Calculated properties

crystal, space group, case, functional, remark, result
TiAl, P4/mmm, "Cl trapped at a vacancy of Ti, Cl next to 4 Ti and 4 Al, one Al atom moved from its own site to a site of Ti, including the vacancy's formation, Cl taken from HCl with release of H2, removed Ti referred to the pure element", r²SCAN, "not checked against measurements; run without spin, though r2SCAN would give the crystal moments", heat of solution without zero-point correction 2.54 eV; solution energy E_sol including zero-point energy 2.54 eV
tantalum monocarbide, Fm3̄m, Ga_Ta, RPBE on r2SCAN geometries, not checked against measurements, dissolution energy of Ga with elemental bulk Ga and Ta as reference states 3.77 eV